First-principles data

bare (111)-oriented rhodium surface, surface Rh atom (bonded to 9 Rh, and to N of the adsorbate; 0.3 Å above the adsorbate-free surface's top heavy atom; one of 3 alike) beside intact adsorbed HfCp(NMe2)3, coverage 1.01 × 10¹⁴ cm⁻² by r2SCAN on r2SCAN+rVV10 geometries => ground-state q_Bader(Rh) 0.00 e, QTAIM charge of Rh in the presence of the core hole, including the hole's charge -0.09 e